As3 Mn4 Tl1 (space group P4/mmm, No. 123) by r2SCAN -> density ρ 6.18 g/cm³, cohesive energy 3.31 eV atom⁻¹
Ni6 O7 (space group C2/m, No. 12) by r²SCAN+U -> total magnetic moment per atom 0.00 μ_B/atom